First-principles data

| crystal | space group | case | functional | remark | surface energy per unit area [J/m²] |
|---|---|---|---|---|---|
| CoGaGe | No. 129 | (100) facet, 9.8 Å thick layer | BEEF-vdW | doubtful: it includes the strain energy of another functional's geometry | 0.98 |
| TaAu5 | C2/m | (110) surface, 11.1 Å film | DFT-r2SCAN | - | 1.28 |
| Ta3WMo2 | Cmmm | (100) surface, 6.9 Å film | DFT-r2SCAN | - | 2.91 |
| WMo2Ge4Si2 | No. 42 | (010) facet, 12.1 Å thick layer | DFT-PBEsol | - | 1.94 |
| BaAg3Sn | No. 107 | (100) facet, 7.4 Å thick layer | DFT-HSE06 | doubtful: it includes the strain energy of another functional's geometry | 0.68 |
| KZnSb | No. 187 | (11-20) facet, 6.7 Å thick layer | r2SCAN+SOC | - | 0.47 |
| YIr2B2 | Fddd | (010) surface, 6.9 Å film | r2SCAN+SOC | doubtful: it includes the strain energy of another functional's geometry | 2.00 |
| AgCu2Al2 | No. 127 | (101) facet, 10.3 Å thick layer | DFT-r2SCAN | - | 1.25 |